First-principles data

## Pb4SSe2Te (space group I-4m2)
PBEsol results
E_form: -0.5 eV per atom

## Ag5Au3 (space group Amm2)
PET-OMat-S (machine-learned potential) results
E_form: 0.0 eV per atom

## K2PdNiH6 (space group P-3m1)
BLYP results
remark: doubtful: it includes the strain energy of another functional's geometry
E_form: -0.2 eV per atom

## Ga4GeSb2Te (space group Fmm2), Fmm2 order
r²SCAN results
E_form: -0.2 eV per atom

## CrPd2Zn6 (space group C2/m)
vdW-DF-C09 results
remark: doubtful: it includes the strain energy of another functional's geometry
E_form: -0.2 eV per atom

## CoPdAs (space group P4/nmm)
PBEsol results
E_form: -0.4 eV per atom

## Zr2VMnGe2 (space group P-4m2)
MACE-MPA-0 (machine-learned potential) results
E_form: -0.6 eV per atom

## Sn2Ge3C (space group P3m1)
MACE-MPA-0 (machine-learned potential) results
E_form: 0.4 eV per atom